DFT results

Within r²SCAN+U, MnIn2TiO6 [R3, rhombohedral] is found to have a bulk modulus of 167 GPa.